Calculated properties

V₂AsSe (101) (P2₁/m) by PET-MAD -> adsorption energy of whole CO by a learned potential, which relaxed the structures -2.06 eV
Ru₃GaGe₂ (131) (Cmmm) by PET-MAD -> adsorption energy of whole CO by a learned potential, which relaxed the structures -2.20 eV